First-principles data

Q: What does PBEsol give for tetragonal LiAlSe2 (space group I-42d, no. 122)?
A: The lowest zone-center optical phonon frequency (negative if imaginary) is 71.98 cm-1, the mean electronic dielectric constant ε_∞ is 5.107, the long-wavelength index of refraction (isotropic average) is 2.260 and the extraordinary minus ordinary refractive index is 0.051.

Task: estimate the MACE-MPA-0 (machine-learned potential) result for RhCu2Mg3 (space group P4/mmm).
Answer: lowest zone-center optical phonon frequency (negative if imaginary) 97.82 cm-1

Q: What does HSE06 give for tetragonal MgAuZn2Se4 (space group I-42m, no. 121) (+2.4% (001) biaxial strain, out-of-plane dimension fixed)?
A: The lowest zone-center optical phonon frequency (negative if imaginary) is 39.47 cm-1.

Q: What does HSE06 give for orthorhombic MoNi (space group Pmma, no. 51) (constrained to the MoPt lattice)?
A: The lowest zone-center optical phonon frequency (negative if imaginary) is -37.29 cm-1.

Q: What does PBEsol give for monoclinic La3Y3Bi3Te2Se (space group Cm, no. 8) (pressure: 2 GPa)?
A: The lowest zone-center optical phonon frequency (negative if imaginary) is 47.22 cm-1.

Task: estimate the MACE-MPA-0 (machine-learned potential) result for orthorhombic NbRuNiCu (space group Pmmm, no. 47).
Answer: lowest zone-center optical phonon frequency (negative if imaginary) 139.2 cm-1

Q: What does MACE-MPA-0 (machine-learned potential) give for Ti2PtAu (space group Cmmm)?
A: The lowest zone-center optical phonon frequency (negative if imaginary) is 70.66 cm-1.

Q: What does HSE06 give for monoclinic SnSi7 (space group Cm, no. 8) ((001) plane strained biaxially by -0.8%)?
A: The lowest zone-center optical phonon frequency (negative if imaginary) is 75.44 cm-1.